CGeSi₂(100) slab in Fmm2, d_slab = 7.0 Å; r2SCAN meta-GGA; nearest-neighbor distance averaged over all atoms: 1.891 angstrom; film thickness measured between the outermost atomic centers: 5.916 angstrom; closest atom–atom distance: 1.788 angstrom
InPSr in P3m1, V_P×, 27-atom supercell, elemental reference states; HSE06 hybrid DFT (remark: doubtful: it includes the strain energy of another functional's geometry); E_f: 2.78 eV
CaPdAuGa2 in P4/nmm; MS0; DOS within ~0.2 eV of E_F: 0.432 states/eV per atom
CaHfIr(100) slab in P4/nmm, d_slab = 11.2 Å; HSE06 hybrid DFT (remark: doubtful: it includes the strain energy of another functional's geometry); surface energy σ: 1.26 J/m2